Within PET-MAD-S 1.6 (machine-learned potential), Ga2Al3BN2As4 in Cm (remark: doubtful: the cell and its end members may not have kept one structure) is found to have a ΔH_mix relative to GaB2NAs2 (P3m1) and GaAl2NAs2 (P3m1) of 76.94 meV/atom.